LDA on r2SCAN+rVV10 geometries run on bulk brookite (Pbca) TiO2 (remark: not checked against measurements; these methods wrongly put other TiO2 phases below rutile) finished: energy relative to the bulk rutile (P42/mnm) phase = -31.7 meV per cation